First-principles data

Calculations on Cr2ZrTaO8 [Cmmm] with r2SCAN+U (remark: metallic, and in good metals electrons carry most of the heat) yield a B/G of 2.08, a longitudinal acoustic velocity of 7.67 km/s, a transverse acoustic velocity of 4.15 km/s, an average sound speed v_avg of 4.63 km/s, a Debye temperature θ_D of 619 K and a lower limit of lattice thermal conductivity of 1.8 W/m-K.
Calculations on RbBiGe2Cl8 [P-1] with r2SCAN+rVV10 yield an atomic volume of 30.3 Å3/atom.
Calculations on Cs3CdMn2Cl9 [P-3m1] with r2SCAN+U+rVV10 yield a theoretical lowest direct bandgap of 3.42 eV.
With DFT (r2SCAN), we obtain for Y3NCl6 [P-1] a conduction-band density-of-states effective mass of 4.5 m_0, a conduction band effective density of states N_c at 300 K of 2.4e+20 cm⁻³, an energy separation to the next conduction band of 0.02 eV, a hole effective mass of 6.0 m_0, a valence band DOS mass of 6.5 m_0 and an effective density of states in the valence band at 300 K of 4.2e+20 cm⁻³.
With hybrid DFT (HSE06), we obtain for Na2PtCl2F4 [C2/m] a theoretical lowest direct bandgap of 3.70 eV, a theoretical E_gap with SO coupling of 3.69 eV and a theoretical spin-orbit-corrected direct band-gap energy of 3.69 eV.
With r2SCAN+rVV10, we obtain for C7H14BiNO2S2 [P21] a distance between the nearest hydrogen and carbon atoms of 1.09 Å, a distance between the nearest carbon and oxygen atoms of 1.23 Å, a distance between the nearest nitrogen and carbon atoms of 1.47 Å, a distance between the nearest carbon and sulfur atoms of 1.83 Å and a distance between the nearest bismuth and oxygen atoms of 2.32 Å.
With DFT (r2SCAN), we obtain for Li5S2Cl [P21/c] a theoretical lowest direct bandgap of 4.37 eV.
With r2SCAN+rVV10, we obtain for Ba5ZnI4 [I4/m] a density of states at the Fermi level of 0.61 per eV per atom.